transition-state theory on optB88-vdW//r2SCAN+rVV10 gives the reaction [C2H3O2]* + Hf(OiPr)4 → OiPr* + [C2H3O2]Hf(OiPr)3 (Hf(OiPr)4 = tetraisopropoxohafnium) at a full inhibitor layer of acetic acid (bound by AcOH + OH* → C2H3O2* + H2O; 3.4 per nm²), less one molecule per cell, on amorphous SiO2 with 4.1 OH per nm² (1.45 nm² cell, gas at 10 Pa) (remark: not checked against measurements; an unconfirmed saddle; one patch of a glass that a learned potential made; the slab has a lower form; with estimated vibrations) a log10 of the site-normalised net rate (s⁻¹) at 150 °C, parallel reactions not considered of 0.6, a log10 of the site-normalised net rate (s⁻¹) at 250 °C, parallel reactions not considered of 3.6 and a log10 of the site-normalised net rate (s⁻¹) at 350 °C, parallel reactions not considered of 3.4.
r2SCAN+rVV10 with PBEsol's Born charges and ε∞ predicts that the Ca2TiO4 member of the Ruddlesden-Popper homologous series ((001) film at 0% biaxial strain, space group Pbca, the ideal Ruddlesden-Popper cell's axes a ≤ b, single domain at 0 K and fixed strain) (remark: this method missed its lab check) has a ΔD/(ε_0 ΔE) normal to the film between E = ±1 MV/cm of 18.1, a change in out-of-plane polarization from 0 to 1 MV/cm of 1.51 μC cm⁻² and a capacitive energy density at 1 MV/cm (E ⊥ film plane) of 0.76 J/cm³.
LAK on r2SCAN geometries gives an O atom (bonded to 3 In and 1 Ga; 3.60 Å from the defect) at interstitial H (charge -1; as a hydroxyl; nearest metals Ga at 2.4 Å, In at 2.5 Å, Ga at 2.6 Å, In at 2.6 Å and In at 2.7 Å) in amorphous In-Ga oxide (In:Ga = 2:1) (remark: such values missed their lab check; a learned potential made the glass; metals trap two of the electrons, and in HSE06 such forms are almost never as stable as charge +1) a ¹⁷O C_Q of 1.48 MHz.
r2SCAN ΔSCF on r2SCAN+rVV10 geometries predicts that a Ru atom (in C9H10O2Ru; bonded to 8 C) of reacted RuCpEt(CO)2 (inserted into a surface Si-N bond) on amorphous Si3N4 with areal densities of 4.3 × 10¹⁴ NH2/cm² and 4.3 × 10¹⁴ NH/cm² (coverage 0.86 per nm²) (remark: its lab check passed, but had no case like this; one small patch, and a learned potential made the glass; the surface is metastable, as it has a lower form; its calibration, in a metal, may not carry over; other products may be lower; less sure for a transition metal in a compound) has a Ru 3d5/2 binding energy (referenced to the vacuum level of the adsorbate-free surface, calibrated to one measured line) of 284.54 eV.
HSE06 on r2SCAN geometries predicts that an In atom (with a share of the trapped electrons; neighbours O at 2.16, 2.18 and 2.19 Å; nearest metal Ga at 3.07 Å; 2.86 Å from the defect) at interstitial H (charge -1; as a hydroxyl; nearest metals Zn at 2.4 Å, In at 2.7 Å, Zn at 2.8 Å, In at 2.9 Å and In at 2.9 Å) in low-density a-InGaZnO4 (ρ = 5.24 g/cm³) (remark: such values missed their lab check, which had only other elements; a learned potential made the glass; it may ionize in a larger cell; metals trap two of the electrons, and in HSE06 such forms are almost never as stable as charge +1) has an indium-115 quadrupolar coupling C_Q of -110 MHz and an electric-field-gradient (EFG) asymmetry η of 0.45.
ωB97M-V//ωB97X-D3(BJ) predicts that gaseous PbBr3⁺ (rearranged, cation of: lead tribromide) has a lowest-energy spin multiplicity of 1.
ωB97M(2)//PBE0-D3(BJ) predicts that the gas-phase reaction Ba(OEt)2 → Ba(OH)(OEt) + C2H4 (remark: not checked against measurements) has an enthalpy of activation at 298 K (one step) of 250.5 kJ mol⁻¹.
r2SCAN+rVV10 gives the reaction AlMe3 → C3H8Al* + H* (by C-H scission; AlMe3 = trimethylaluminium) on model native oxide of Cu: Cu2O(100), bridging OH coverage 5.6 per nm² (1.43 nm² cell) (remark: not checked against measurements) a reaction energy to the adsorbed products, relative to the separated reactants of -1.03 eV.
HISS predicts that a regular Al–O bond near the a-Al2O3/bixbyite In2O3(001) interface (0.4 Å into the amorphous Al2O3 from interface 1, total charge 0, reaction: Al-O + H2O → Al-OH + H-O) (remark: one path at one site in one model; the bonds that change differ from those named; an end point may not be fully relaxed; the path dips below its start; not checked against measurements) has an E_IS − E(site⁰) − E(H2O, gas) of 0.16 eV.
r2SCAN-D4//ωB97X-D3(BJ) predicts that gaseous PF2Cl (name: chlorodifluorophosphine) (remark: this method's mean absolute error is over its lab check's limit) has an IE_v of 11.06 eV.
B2GP-PLYP-D3(BJ)//ωB97X-D3(BJ) gives the gas-phase ion-pair formation e⁻ + HCO → CH⁺ + O⁻ + e⁻ (remark: not checked against measurements) a thermochemical threshold at 0 K of 17.65 eV.
LAK gives BaPtSb (space group P-6m2) (r2SCAN structure) (remark: without dispersion, so weakly bound layers or chains may lie too far apart) a G/A (ballistic) across (0001) of 0.160 ×10¹⁵ S/m², a G/A (ballistic) across (10-10) of 0.485 ×10¹⁵ S/m², a G/A (ballistic) across (11-20) of 0.499 ×10¹⁵ S/m² and a G/A (ballistic) across (10-11) of 0.406 ×10¹⁵ S/m².
rev-vdW-DF2 with HSE06 band edges gives interstitial Ru in HfO2 (space group Pca21) (with the pure elements as reservoirs) (remark: a lower state may be missing; not checked against measurements) a defect formation energy at mid-gap of 5.66 eV and a favored charge state for the Fermi level at the gap center of 2 e.
HSE06 on r2SCAN geometries gives an H atom (neighbours Ga at 1.55 Å (which has 3 O); nearest O at 2.65 and 2.65 Å) at an O vacancy holding one H (charge +1; as H on metal; the missing O was bonded to 2 Ga and 1 Zn; nearest metals Ga at 1.7 Å, Zn at 2.9 Å, Ga at 3.0 Å, Zn at 3.4 Å and Zn at 3.4 Å) in amorphous Ga-Zn-O with Ga:Zn = 1:2 (remark: such values missed their lab check, which had only other elements; a learned potential made the glass) a ²H quadrupolar coupling constant (C_Q) of 0.076 MHz and an electric-field-gradient (EFG) asymmetry η of 0.01.
ωB97M-V//ωB97X-D3(BJ) predicts that the gas-phase ion-pair formation e⁻ + Si(O)Me → SiO⁻ + CH3⁺ + e⁻ (remark: not checked against measurements) has a thermochemical threshold at 0 K of 10.59 eV.
r²SCAN gives an interstitial Mg atom in zirconium dioxide (space group P4_2/nmc) a Bader charge of the Mg atom in charge state +2 of 1.72 e.
PBEsol at r2SCAN's lattice gives interstitial H in diamond cubic Si (space group Fd-3m) (charge -1, C3v symmetry, local vibrational mode: the 2nd highest of 2, a bend or wag of H across its bond to Si, 2-fold degenerate) (remark: may depend on the cell's size and k-points) a harmonic wavenumber of 684 1/cm.
PBEsol ΔSCF on r2SCAN+rVV10 geometries gives a C atom (bonded to 3 H and Si; one of 3 alike) of intact adsorbed SiMe3Cl on adsorbate-free Ir(111) (coverage 0.98 per nm²) (remark: its lab check passed, but had no case like this; at best metastable, as a reacted form is lower) a C 1s core-level binding energy relative to E_F (calibrated against one experimental peak) of 283.85 eV.
PBEsol gives m-phase Hf0.75Zr0.25O2 with P21/c symmetry (stress-free, one quasi-random Hf24Zr8O64 cell) (remark: not checked against measurements) a total energy difference with respect to the polar Pca2_1 polymorph of -58.6 meV per formula unit.
HSE06 on r2SCAN geometries predicts that a Ga atom (bonded to 4 O; 3.05 Å from the defect) at interstitial H (charge +1; as a hydroxyl; nearest metals In at 2.6 Å, In at 2.8 Å, In at 2.8 Å, In at 3.0 Å and Ga at 3.1 Å) in amorphous mixed oxide of indium, gallium and zinc in the atomic proportions 2:1:1 (remark: such values missed their lab check; a learned potential made the glass; the sign means little, as η is near 1) has a gallium-71 quadrupolar coupling C_Q of 23.4 MHz.
HSE06-D3(BJ) on r2SCAN+rVV10 geometries gives a stack of two identically oriented 1H-WSe2 monolayers with no lateral offset (sites lettered from the bottom, anions in capitals) (remark: not checked against measurements; sensitive to the layer spacing, which this method didn't relax) an energy relative to AbA BcB stacking of 140.48 meV per unit cell.
transition-state theory on optB88-vdW//r2SCAN+rVV10 predicts that the reaction [C4H10N]* + MoCl5 → Cl* + [C4H10N]MoCl4 at a full inhibitor layer of butylamine (bound by BuNH2 → C4H10N* + ½ H2; 5.6 per nm²) on bare TiN(100) (1.78 nm² cell, gas at 10 Pa) (remark: not checked against measurements; from a constrained structure, not a true saddle; the adsorbed precursor is ionized, so this holds only at about one per cell; the top may be a constrained point on the way into the layer; with estimated vibrations) has an Arrhenius activation energy E_a with the adsorbed state as initial state, T = 400 °C of 0.93 eV and a log10(k/s⁻¹) from the adsorbed state at 400 °C of 5.2.
PBE0-D3(BJ)//ωB97X-D3(BJ) gives the product complex for the gas-phase ligand-exchange reaction TaCl5 + AlI3 → TaCl4I + AlClI2 (singlet) (remark: not checked against measurements) a ΔH(298 K) relative to separated reactants of -89.3 kJ mol⁻¹.
RPBE predicts that Al segregant at the Ta-terminated Cu(111)/WC-type TaN(0001) coincidence interface (one solute atom per 0.66 nm², matched at 4:3 surface cells, rotated by 30°, TaN strained by -0.6% and -0.6%) (remark: the same calculation in r2SCAN missed its lab check; an idealized interface, with no sites tried inside the TaN; the conductor would break within itself first) has a Rice-Wang ΔW_sep per solute, solute retained on the cleaved Cu surface (< 0 embrittling) of 0.16 eV.